{"compound": "InAlCdGeSbAs3", "space_group": "P1", "method": "OFR2", "energy of mixing from CdIn2GeSbAs3 and CdAl2GeSbAs3 in the Cm structure [meV/atom]": -1.236}